At the PBEsol+DMFT level, W substituting for vanadium (W(V)) in trigonal Nb1 P1 V1 (space group P31m, No. 157) (on 1 of 9 sublattice sites) shows a maximum dynamically screened moment of a d shell in the paramagnetic state of 0.237 Bohr magnetons and a largest instantaneous d-shell moment m_inst of 1.853 Bohr magnetons.
At the PBEsol+DMFT level, a neutral Co antisite on the Mn site (Co(Mn)) in cubic Co4 In1 Mn1 (space group F-43m, No. 216) (supercell size: 24 atoms) shows a maximum dynamically screened moment of a d shell in the paramagnetic state of 3.720 Bohr magnetons and a largest instantaneous d-shell moment m_inst of 3.845 Bohr magnetons.
According to PBEsol+DMFT, a (010)-oriented surface of orthorhombic Ni2 P3 V4 (space group Amm2, No. 38) (5.2 Å slab) has a maximum dynamically screened moment of a d shell in the paramagnetic state of 1.035 Bohr magnetons, a largest instantaneous d-shell moment m_inst of 2.175 Bohr magnetons and a mass enhancement m*/m of 1.837.
According to PBEsol+DMFT, a (11-20)-oriented surface of NiAs-type TiS (4.8 Å slab) has a maximum dynamically screened moment of a d shell in the paramagnetic state of 0.450 Bohr magnetons, a largest instantaneous d-shell moment m_inst of 1.619 Bohr magnetons and a mass enhancement m*/m of 1.357.
According to PBEsol+DMFT, FePO4 (space group C2221) (remark: not the ground state) has a maximum dynamically screened moment of a d shell in the paramagnetic state of 4.706 Bohr magnetons and a largest instantaneous d-shell moment m_inst of 4.733 Bohr magnetons.
At the PBEsol+DMFT level, Zn substituting for Cu in RhCuSe4 (space group P2/m) (1 in 4) shows a maximum dynamically screened moment of a d shell in the paramagnetic state of 0.009 Bohr magnetons and a largest instantaneous d-shell moment m_inst of 1.195 Bohr magnetons.
According to PBEsol+DMFT, Cr substituting for Ga (Cr(Ga)) in chalcopyrite CuGaTe2 (space group I-42d, No. 122) (on 1 of 10 sublattice sites) has a maximum dynamically screened moment of a d shell in the paramagnetic state of 4.399 Bohr magnetons and a largest instantaneous d-shell moment m_inst of 4.478 Bohr magnetons.
At the PBEsol+DMFT level, FeRh2Co (space group I-4m2) shows a maximum dynamically screened moment of a d shell in the paramagnetic state of 2.097 Bohr magnetons and a largest instantaneous d-shell moment m_inst of 2.554 Bohr magnetons.
According to PBEsol+DMFT, the neutral Co vacancy (V(Co)) in tetragonal Co1 Ir2 Mn1 (space group P4/mmm, No. 123) (supercell size: 32 atoms) has a maximum dynamically screened moment of a d shell in the paramagnetic state of 2.956 Bohr magnetons and a largest instantaneous d-shell moment m_inst of 3.303 Bohr magnetons.
According to PBEsol+DMFT, cubic Br6 Cs2 Na1 Ti1 (space group Fm-3m, No. 225) has a maximum dynamically screened moment of a d shell in the paramagnetic state of 1.011 Bohr magnetons and a largest instantaneous d-shell moment m_inst of 1.425 Bohr magnetons.
According to PBEsol+DMFT, tetragonal Mn2 Si2 Tb1 (space group I4/mmm, No. 139) (remark: not the ground state) has a maximum dynamically screened moment of a d shell in the paramagnetic state of 1.805 Bohr magnetons and a largest instantaneous d-shell moment m_inst of 2.533 Bohr magnetons.
At the PBEsol+DMFT level, a neutral Mn-on-Li antisite (site 2 of 2) in Li2AgMnCl6 (space group P1) (30-atom cell) shows a maximum dynamically screened moment of a d shell in the paramagnetic state of 4.860 Bohr magnetons and a largest instantaneous d-shell moment m_inst of 4.873 Bohr magnetons.
According to PBEsol+DMFT, a (11-20)-oriented surface of hexagonal Cl1 H1 Ni1 O1 (space group P63mc, No. 186) (5.0 Å slab) has a maximum dynamically screened moment of a d shell in the paramagnetic state of 1.888 Bohr magnetons and a largest instantaneous d-shell moment m_inst of 1.918 Bohr magnetons.
According to PBEsol+DMFT, In substituting for Ga (In(Ga)) in tetragonal Fe1 Ga2 Pt9 (space group P4/mmm, No. 123) (on 1 of 8 sublattice sites) (remark: not the ground state) has a maximum dynamically screened moment of a d shell in the paramagnetic state of 2.979 Bohr magnetons and a largest instantaneous d-shell moment m_inst of 3.103 Bohr magnetons.
According to PBEsol+DMFT, the neutral Hf vacancy (V(Hf)) in tetragonal Al1 Fe2 Hf1 (space group P4/mmm, No. 123) (supercell size: 32 atoms) has a maximum dynamically screened moment of a d shell in the paramagnetic state of 1.215 Bohr magnetons and a largest instantaneous d-shell moment m_inst of 2.072 Bohr magnetons.
According to PBEsol+DMFT, TiV3O6 (space group R3m) has a maximum dynamically screened moment of a d shell in the paramagnetic state of 0.540 Bohr magnetons and a largest instantaneous d-shell moment m_inst of 1.674 Bohr magnetons.